Calculations on a substitutional chlorine atom (ClSi) in diamond cubic Si (charge +2, spin 1/2, about C2v symmetry, nucleus: Si with 4 Si at 2.35 to 2.36 Å, 3.89 Å from the atom with the most spin, mean of 2 alike) with r²SCAN on HSE06 geometries yield a spin density integrated over the atom's Voronoi cell of 0.005 electrons. With r²SCAN on HSE06 geometries, we obtain for the oxygen-fluorine pair (O_i–F_i) in 4H-CSi (P6_3mc) (4H polytype, charge 0, spin 1/2, about Cs symmetry, nucleus: C with 1 O at 1.40 Å and 3 Si at 1.84 to 2.22 Å, with the most spin) (remark: this charge is never the stable one) a spin density integrated over the atom's Voronoi cell of 0.620 electrons. With PBEsol on HSE06 geometries, we obtain for interstitial platinum (Pt_i) in beta-N4Si3 (charge +1, spin 1/2, about Ci symmetry, nucleus: Si with 4 N at 1.71 to 1.77 Å, 2.8 Å from the atom with the most spin, mean of 2 alike) a spin density integrated over the atom's Voronoi cell of 0.000 electrons. With DD-PBE0 on HSE06 geometries, we obtain for the vacancy-titanium pair (VO–TiHf) in monoclinic HfO2 (P2_1/c) (charge +1, spin 1/2, on the O site with 3 Hf at a mean 2.08 Å, about C1 symmetry, nucleus: Ti with 6 O at 1.96 to 2.28 Å, part of the defect and with the most spin) a spin density integrated over the atom's Voronoi cell of 0.868 electrons. With PBEsol on HSE06 geometries, we obtain for the vacancy-fluorine pair (VN–FO) in sinoite (N2OSi2) (charge +1, spin 1/2, about C1 symmetry, nucleus: Si with 1 O at 1.61 Å and 2 N at 1.70 to 1.73 Å, with the most spin) (remark: this charge is never the stable one) a spin density integrated over the atom's Voronoi cell of 0.229 electrons. Calculations on interstitial silver (Ag_i) in alpha-quartz O2Si (charge 0, spin 1/2, about C2 symmetry, nucleus: Si with 4 O at 1.63 to 1.71 Å and 1 Ag at 2.46 Å, 2.46 Å from the atom with the most spin) with DD-PBE0 on HSE06 geometries (remark: this charge is never the stable one) yield a spin density integrated over the atom's Voronoi cell of 0.195 electrons. With HSE06, we obtain for interstitial nickel (Ni_i) in wurtzite GaN (P6_3mc) (charge +1, spin 1/2, about Cs symmetry, nucleus: Ga with 4 N at 1.90 to 2.10 Å and 1 Ni at 2.31 Å, 2.31 Å from the atom with the most spin, mean of 2 alike) a spin density integrated over the atom's Voronoi cell of -0.002 electrons, a site-projected net spin of s character (PAW sphere) of -0.002 electrons, a N_p↑ − N_p↓ in the atom's PAW sphere of -0.002 electrons and an atomic d spin population ρ_d (PAW sphere) of 0.002 electrons.